Compound, Symmetry, Case, Theory, Remark, Binding energy of one added H atom [eV], Volume that one added H atom takes up [Å³], Change of the cell's net moment with one H atom added [μB]
orthorhombic rhenium aluminum silicide (ReAlSi), No. 62, hydrogen in an interstitial position, DFT (r2SCAN), -, -1.45, 3.4, 0.00
tetragonal intermetallic LuMg2, No. 139, hydrogen in an interstitial position, DFT (r2SCAN), -, 0.49, -2.0, 0.00
rhombohedral intermetallic YCo3, No. 166, hydrogen in an interstitial position, DFT (PBE), -, 0.18, 2.0, -0.35
orthorhombic NiGe, Pnma, interstitial H, DFT (r2SCAN), -, -0.98, 3.3, 0.00
CaMgPd6, P4/mmm, interstitial H, DFT (r2SCAN), -, 0.49, 2.2, 0.00
tetragonal dysprosium palladium antimonide (Dy5Pd2Sb), No. 140, hydrogen in an interstitial position, DFT (r2SCAN), 4f moments left out, 1.07, 1.0, 0.00
hexagonal intermetallic ErThAl4, No. 191, hydrogen in an interstitial position, DFT (r2SCAN), 4f moments left out, 0.19, 1.1, 0.00
Mg3Zr, I-43m, interstitial H, DFT (r2SCAN), -, 0.64, 2.5, 0.00
orthorhombic nickel monoboride, No. 63, hydrogen in an interstitial position, DFT (r2SCAN), -, -1.53, 3.3, 0.00
ZrTi2B6, P6/mmm, interstitial H, DFT (r2SCAN), -, -1.55, 2.1, 0.00
tetragonal intermetallic LuNiGa5, No. 123, hydrogen in an interstitial position, DFT (r2SCAN), -, -0.70, 3.6, 0.00
Ta4Ni2C, Fd-3m, interstitial H, DFT (r2SCAN), -, 0.13, 2.1, 0.00
Fe2VAl, Fm-3m, interstitial H, DFT (r2SCAN), -, -0.81, 4.3, 0.20
tetragonal intermetallic LuMg3, No. 129, hydrogen in an interstitial position, DFT (r2SCAN), -, 1.09, 1.9, -1.12
Rh3Ga2Ge5, Fmm2, interstitial H, DFT (r2SCAN), -, -0.84, 3.6, 0.00
rhombohedral intermetallic SmLu2Pd2, No. 148, hydrogen in an interstitial position, DFT (r2SCAN), 4f moments left out, 1.14, 0.1, 0.00
tetragonal Mo3Ge4Si2, No. 139, hydrogen in an interstitial position, DFT (r2SCAN), -, -1.22, 4.0, 0.00
tetragonal intermetallic Lu2Pd, No. 139, hydrogen in an interstitial position, DFT (r2SCAN), -, 1.17, -2.4, 0.00
cubic intermetallic SrPrAl4, No. 216, hydrogen in an interstitial position, DFT (r2SCAN), 4f moments left out, -0.04, 3.5, 0.00
tetragonal intermetallic HfTaAl6, No. 123, hydrogen in an interstitial position, DFT (r2SCAN), -, -0.37, 1.7, 0.00
orthorhombic rhenium aluminum silicide (Re4Al3Si5), No. 25, hydrogen in an interstitial position, DFT (r2SCAN), -, -2.00, 4.1, 0.00
tetragonal intermetallic BaCaPt, No. 139, hydrogen in an interstitial position, DFT (PBE), -, 0.75, -2.7, 0.00
ScNi3, P63/mmc, interstitial H, DFT (r2SCAN), -, 0.01, 3.0, -0.65
AlB2-type zirconium diboride, -, hydrogen in an interstitial position, DFT (r2SCAN), -, -1.55, 2.2, 0.00